DFT results

Within r²SCAN+SOC, an Al<sub>Pt</sub><sup>×</sup> center (next to 8 Al and 2 Ir) in IrPt<sub>2</sub>CuAl<sub>8</sub> (C222) (36-site supercell) is found to have a DOS near E<sub>F</sub> (about ±0.4 eV) of 0.379 states/eV per atom.
a WAl(110) slab (P4/nmm) (film 11.5 angstroms in thickness) was studied in HSE, where its DOS near E<sub>F</sub> (about ±0.2 eV) equals 0.337 states/eV per atom.
Within HISS, the (11-20) surface of CrTi2MoN4 (P3m1) (4.2 Å film) (remark: doubtful: this k-mesh is coarse for a metal) is found to have an electron work function of 3.73 eV.
Within DFT-LDA, an IrCo<sub>7</sub>Ni<sub>2</sub>(100) slab (C2/m) (film 18.7 angstroms in thickness) is found to have an electron work function of 4.24 eV.
Within HSE, a GaSn<sub>2</sub>Sb(110) slab (I-42d) (film 6.7 angstroms in thickness) (remark: doubtful) is found to have an electron work function of 4.53 eV.
Within r²SCAN-L, SrLa<sub>2</sub>P (R3m) is found to have a DOS near E<sub>F</sub> (about ±0.2 eV) of 1.470 states/eV per atom and an average v<sub>F</sub> of 1.834 10⁵ m/s.
BaSr<sub>2</sub>CaO<sub>4</sub> (P4/mmm) was studied in DFT-LDA, where its average volume per atom equals 16.8 Å^3/atom.
a CaFe<sub>2</sub>SiP(100) slab (I4mm) (film 3.9 angstroms in thickness) was studied in r²SCAN, where its DOS near E<sub>F</sub> (about ±0.2 eV) equals 0.370 states/eV per atom, its spin polarization around the Fermi energy equals -5.28 % and its highest spin moment of any atom equals 2.378 μB.